Simulation summary

| crystal | system | method | remark | result |
|---|---|---|---|---|
| amorphous SiCN:H dielectric whose H atomic fraction is 21% (represented by Si$_{46}$N$_{32}$C$_{26}$H$_{28}$) | reaction Si-N + H2O → Si-OH + H-N of one molecule with one Si-N bond, at one 1.79 Å bond picked for a low transition state and for a low product, with the attacked Si bonded to 1 H and 3 N, and the leaving N to 3 Si at angles of 89° and 120° to the bond, in the product | r2SCAN+rVV10 | the glass is a bond-switching model | QTAIM charge of the attacked Si center 3.04 e; QTAIM charge of the leaving N atom -2.00 e; atoms-in-molecules (AIM) net charge of the molecule's oxygen -1.47 e; QTAIM charge of the transferred H atom 0.44 e |
| a-Al$_2$SiO$_5$ | reaction Si-O + NH3 → Si-NH2 + H-O of one molecule with one Si-O bond, at one 1.61 Å bond picked for a low transition state, with the attacked Si bonded to 4 O, and the leaving O to 1 Si and 1 Al at an angle of 122° to the bond, before the molecule comes | r2SCAN+rVV10 | a learned potential made the glass | QTAIM charge of the attacked Si center 3.24 e; QTAIM charge of the leaving O atom -1.62 e |
| Si$_{52}$N$_{56}$H$_{16}$ supercell representing Si-rich amorphous SiN:H with 13 at% H | reaction Si-Si + H2O → Si-OH + H-Si of one molecule with one Si-Si bond, at one 2.58 Å bond picked as typical, with the attacked Si bonded to 3 N and 1 Si, and the leaving Si to 3 N and 1 Si at angles of 100°, 117° and 123° to the bond, in the product | r2SCAN+rVV10 | the glass is a bond-switching model; other bonds change too | QTAIM charge of the attacked Si center 3.06 e; QTAIM charge of the leaving Si atom 2.97 e; atoms-in-molecules (AIM) net charge of the molecule's oxygen -1.42 e; QTAIM charge of the transferred H atom -0.66 e |
| p-OSG (SiCOH) with 2 CH3 per 3 Si (cell composition Si$_{27}$C$_{18}$O$_{45}$H$_{54}$) | reaction Si-O + HBr → Si-Br + H-O of one molecule with one Si-O bond, at one 1.62 Å bond picked as typical, with the attacked Si bonded to 4 O, and the leaving O to 2 Si at an angle of 141° to the bond, in the product | r2SCAN+rVV10 | the glass is a bond-switching model | QTAIM charge of the attacked Si center 3.14 e; QTAIM charge of the leaving O atom -1.48 e; atoms-in-molecules (AIM) net charge of the molecule's bromine -0.71 e; QTAIM charge of the transferred H atom 0.65 e |
| amorphous SiCN:H dielectric whose H atomic fraction is 39% (represented by Si$_{36}$N$_{22}$C$_{28}$H$_{54}$) | reaction Si-CH3 + H2 → Si-H + CH4 of one molecule with one Si-CH3 bond, at one 1.87 Å bond picked for a low transition state, with the attacked Si bonded to 2 N and 2 C, and the leaving C to 3 H and 1 Si at angles of 109°, 110° and 114° to the bond, with the molecule beside it, before it reacts | r2SCAN+rVV10 | the glass is a bond-switching model | QTAIM charge of the attacked Si center 2.90 e; QTAIM charge of the leaving C atom -0.70 e; Bader charge of the molecule-derived attacking H 0.00 e; QTAIM charge of the transferred H atom -0.01 e |
| amorphous SiBCN (hydrogen content 8 at.%, cell composition Si$_{28}$B$_{24}$N$_{54}$C$_8$H$_{10}$) | reaction Si-N + HF → Si-F + H-N of one molecule with one Si-N bond, at one 1.78 Å bond picked as typical, with the attacked Si bonded to 4 N, and the leaving N to 3 Si at angles of 111° and 122° to the bond, in the product | r2SCAN+rVV10 | the glass is a bond-switching model | QTAIM charge of the attacked Si center 3.10 e; QTAIM charge of the leaving N atom -1.99 e; atoms-in-molecules (AIM) net charge of the molecule's fluorine -0.88 e; QTAIM charge of the transferred H atom 0.45 e |
| compacted SiO$_2$ glass | reaction Si-O + HF → Si-F + H-O of one molecule with one Si-O bond, at one 1.65 Å bond picked for a low transition state, with the attacked Si bonded to 4 O, and the leaving O to 2 Si at an angle of 124° to the bond, at the transition state | r2SCAN+rVV10 | the glass is a bond-switching model | QTAIM charge of the attacked Si center 3.26 e; QTAIM charge of the leaving O atom -1.58 e; atoms-in-molecules (AIM) net charge of the molecule's fluorine -0.79 e; QTAIM charge of the transferred H atom 0.71 e |
| a-Si$_2$N$_2$O | reaction Si-N + HF → Si-F + H-N of one molecule with one Si-N bond, at one 1.73 Å bond picked for a low transition state, with the attacked Si bonded to 3 O and 1 N, and the leaving N to 3 Si at angles of 116° and 123° to the bond, with the molecule beside it, before it reacts | r2SCAN+rVV10 | a learned potential made the glass | QTAIM charge of the attacked Si center 3.23 e; QTAIM charge of the leaving N atom -2.32 e; atoms-in-molecules (AIM) net charge of the molecule's fluorine -0.80 e; QTAIM charge of the transferred H atom 0.69 e |
| a-Si$_4$O$_5$N$_2$ | reaction Si-O + HF → Si-F + H-O of one molecule with one Si-O bond, at one 1.62 Å bond picked as typical, with the attacked Si bonded to 4 O, and the leaving O to 2 Si at an angle of 131° to the bond, with the molecule beside it, before it reacts | r2SCAN+rVV10 | a learned potential made the glass | QTAIM charge of the attacked Si center 3.27 e; QTAIM charge of the leaving O atom -1.63 e; atoms-in-molecules (AIM) net charge of the molecule's fluorine -0.78 e; QTAIM charge of the transferred H atom 0.75 e |
| amorphous MgSiO3 | reaction Si-O + H2O → Si-OH + H-O of one molecule with one Si-O bond, at one 1.55 Å bond picked for a low transition state, with the attacked Si bonded to 4 O, and the leaving O to 1 Si and 1 Mg at an angle of 151° to the bond, in the product | r2SCAN+rVV10 | a learned potential made the glass; other bonds change too; the attacked bond doesn't fully break | QTAIM charge of the attacked Si center 3.24 e; QTAIM charge of the leaving O atom -1.47 e; atoms-in-molecules (AIM) net charge of the molecule's oxygen -1.48 e; QTAIM charge of the transferred H atom 0.63 e |
| hydrogenated amorphous silicon nitride (SiN:H) with 20% H (modelled as Si44N62H26) | reaction Si-H + NH3 → Si-NH2 + H2 of one molecule with one Si-H bond, at one 1.46 Å bond picked as typical, with the attacked Si bonded to 1 H and 3 N, and the leaving H to 1 Si, with the molecule beside it, before it reacts | r2SCAN+rVV10 | the glass is a bond-switching model | QTAIM charge of the attacked Si center 2.92 e; QTAIM charge of the leaving H atom -0.64 e; atoms-in-molecules (AIM) net charge of the molecule's nitrogen -1.22 e; QTAIM charge of the transferred H atom 0.42 e |
| a-Zn$_2$SiO$_4$ | reaction Si-O + H2O → Si-OH + H-O of one molecule with one Si-O bond, at one 1.66 Å bond picked as typical, with the attacked Si bonded to 4 O, and the leaving O to 2 Si and 1 Zn at angles of 120° and 121° to the bond, before the molecule comes | r2SCAN+rVV10 | a learned potential made the glass | QTAIM charge of the attacked Si center 3.23 e; QTAIM charge of the leaving O atom -1.62 e |